DFT results

Q: What does AM05 give for monoclinic ordered AgAl0.5Ga0.5STe in C2?
A: The formation energy referenced to the I212121 phases of AgGaSTe and AgAlSTe is 0.869 meV/atom.